crystal, space group, case, theory, calculated band-gap energy [eV]
Ba2VO4, I4/mmm, -, HSE, 2.15
GePtS, Pca2_1, "(100) surface plane, 5.9 Å film", HSE, 1.73